Calculated properties

Ir(111), with a quarter layer of O in fcc hollows (2×2), surface Ir atom (bonded to O and 9 Ir, and to I of the adsorbate; 1.2 Å below the adsorbate-free surface's top heavy atom; one of 2 alike) beside intact adsorbed TiI4, coverage 0.98 per nm²
functional: RPBE ΔSCF on r²SCAN+rVV10 geometries
remark: its lab check passed, but had no case like this; at best metastable, as a reacted form is lower; a bond of the surface opens
core-level Ir 4f7/2 binding energy (from the Fermi level, calibrated to one measured line): 60.71 eV
core-level Ir 4f7/2 binding-energy shift (relative to the substrate's own line): -0.10 eV